ordered Ag3Zn0.5Mg0.5 in P4/mmm
functional: DFT (LDA)
remark: doubtful: the k-mesh, or the interpolation on it, may be too coarse
DOS within ~0.2 eV of EF: 0.271 states/eV per atom

Li3Pt intermetallic in Fm-3m
functional: DFT-PBE
DOS within ~0.2 eV of EF: 0.306 states/eV per atom
⟨vF⟩: 6.614 10⁵ m/s

θ-TaN, biaxial ε∥ = +1%, (0001) plane
functional: DFT-PBE
DOS within ~0.2 eV of EF: 0.035 states/eV per atom
E_strain: 4.838 meV atom⁻¹
mean biaxial stress (tension positive): 7.542 GPa

Sn2CGe in P-4m2
functional: DFT-PBE
DOS within ~0.2 eV of EF: 0.185 states/eV per atom
⟨vF⟩: 3.835 10⁵ m/s

bcc Fe
functional: DFT-PBEsol
DOS within ~0.2 eV of EF: 0.941 states/eV per atom
⟨vF⟩: 4.130 10⁵ m/s
spin polarization near the Fermi level: 45.97 %
modulus of rigidity (Hill average): 105.5 GPa
Hill-averaged Young's modulus: 272.9 GPa
C11: 320.0 GPa
observed: shear modulus 81 GPa (bcc), Young's modulus 197 GPa (refined iron), C11 242 GPa (bcc, extrapolated to 0 K)

copper tin oxide (CuSn3O4) in P4mm, biaxial ε∥ = -1.6%, (001) plane
functional: DFT (LDA)
DOS within ~0.2 eV of EF: 0.207 states/eV per atom

Zr2Nb3C2N3 in R3m
functional: vdW-DF2
DOS within ~0.2 eV of EF: 0.381 states/eV per atom

molybdenum arsenide (MoAs) in I4_1md
functional: DFT-PBEsol
DOS within ~0.2 eV of EF: 0.702 states/eV per atom
⟨vF⟩: 3.477 10⁵ m/s
modulus of rigidity (Hill average): 90.73 GPa
Hill-averaged Young's modulus: 237.1 GPa
C11: 323.5 GPa
C12: 171.2 GPa

rock-salt InAs in Fm-3m
functional: DFT (LDA)
DOS within ~0.2 eV of EF: 0.560 states/eV per atom
⟨vF⟩: 8.597 10⁵ m/s

SrTl intermetallic in Pm-3m
functional: DFT-r2SCAN
DOS within ~0.2 eV of EF: 0.525 states/eV per atom
⟨vF⟩: 8.718 10⁵ m/s

Ru2NiGe2Si in P3m1, at 12 GPa
functional: DFT-PBE
DOS within ~0.2 eV of EF: 0.941 states/eV per atom

FeCo2Pd intermetallic in P4mm, biaxial ε∥ = +1.2%, (110) plane
functional: DFT-PBEsol
DOS within ~0.2 eV of EF: 0.861 states/eV per atom
⟨vF⟩: 3.399 10⁵ m/s
spin polarization near the Fermi level: -61.05 %
largest atomic spin magnetic moment: 2.843 μ_B